Simulation summary

- amorphous InGaZnO4 (cooled at 3 K/ps), O atom (neighbours In at 2.08 Å (which has 5 O), In at 2.12 Å (5 O), In at 2.17 Å (6 O); 2.54 Å from the defect) at an O vacancy holding two H (charge 0; as two H on metals; the missing O was bonded to 1 In, 1 Ga and 2 Zn; nearest metals Ga at 1.9 Å, Zn at 2.2 Å, In at 2.4 Å, Zn at 2.5 Å and Ga at 3.5 Å): r2SCAN ΔSCF (remark: not checked against measurements; a learned potential made the glass) O 1s XPS binding energy shift vs. the mean over O atoms in the defect-free film -0.35 eV